[r2SCAN] melt-quenched amorphous InGaZnO4 (quench rate 270 K/ps), O atom (bonded to 1 In and 2 Ga; 3.70 Å from the defect) at an O vacancy (charge +2; the missing O was bonded to 3 In; nearest metals In at 2.3 Å, In at 2.5 Å, In at 2.7 Å, In at 3.2 Å and Ga at 3.5 Å) (remark: such values missed their lab check; a learned potential made the glass): quadrupole coupling C_Q of ¹⁷O = 5.14 MHz, field-gradient asymmetry η = 0.47
[r2SCAN] α-quartz SiO2 in P3221, C on Si's site next to interstitial O, charge 0 (remark: such values missed their lab check; the frozen core may make Si's shifts 10 to 20% too large): initial-state Si 2p binding-energy shift from the perfect crystal (one atom 2.6 Å from the defect's centre) = 0.37 eV, initial-state Si 2p binding-energy shift from the perfect crystal (one atom 3.0 Å from the defect's centre) = -0.03 eV, initial-state Si 2p binding-energy shift from the perfect crystal (one atom 3.2 Å from the defect's centre) = 0.22 eV, initial-state Si 2p binding-energy shift from the perfect crystal (one atom 3.3 Å from the defect's centre) = 0.29 eV